Simulation summary

According to ωB97M(2)//PBE0-D3(BJ), the gas-phase reaction InH2F → InH + HF (remark: not checked against measurements) has a heat of reaction at 298 K (ΔH, negative if exothermic) of 80.1 kJ/mol.
At the optB88-vdW//rev-vdW-DF2 level, c-C(CH2CH3)CH2CH2CH2CH2 on CoAl(110) with mixed Al/Co termination (remark: the same calculation in rev-vdW-DF2 missed its lab check; some starts fell apart, so it may be short-lived) shows a ΔE_form (ref. CH4(g) and H2(g)) of 5.00 eV.
According to r2SCAN meta-GGA, polar orthorhombic (Pca21) HfO2 with N on 1.56% of the anion sites and F on 1.56% of the anion sites (stress-free, Hf32O62NF cell) (remark: not checked against measurements) has a one third of the trace of the optical dielectric tensor of 4.72.
At the binary-encounter-Bethe (BEB) theory on Hartree-Fock orbitals with an ωB97M-V threshold level, gaseous HfCp2H2 (name: bis(cyclopentadienyl)dihydridohafnium) (remark: not checked against measurements; Hartree-Fock's electronic state may differ from DFT's) shows a ⟨σ_ion v⟩ for Maxwellian electrons at kT_e = 2 eV of 1.1e-15 m³/s, a ⟨σ_ion v⟩ for Maxwellian electrons at kT_e = 3 eV of 7.4e-15 m³/s, a ⟨σ_ion v⟩ for Maxwellian electrons at kT_e = 5 eV of 4.2e-14 m³/s and a ⟨σ_ion v⟩ for Maxwellian electrons at kT_e = 10 eV of 2e-13 m³/s.